Computed values

We ran rev-vdW-DF2 on ordered Ga0.375Al0.625N (#6) (Pm atomic arrangement with 58% mixed pairs) (remark: doubtful: it includes the strain energy of another functional's geometry) and found that its energy relative to the Pm order with 50% unlike pairs is -1.917 meV/atom.